First-principles data

Compound  Space group  Theory  V/N [Å³/atom]
ScW₈N  P4/nmm  DFT-r2SCAN  15.1
Ta₂Zn₃Al  R3̄m  DFT-r2SCAN  14.7